Simulation summary

RPBE predicts that interstitial O in RhSi (Pnma) (remark: not checked against measurements) has a formation energy relative to that of O's most stable site (extreme Rh-rich limit, where a native defect costs no energy) of 1.18 eV, a formation energy relative to that of O's most stable site (extreme Si-rich limit, where a native defect costs no energy) of 2.12 eV and a formation energy relative to that of O's most stable site (chemical potentials midway between their two extremes) of 0.70 eV.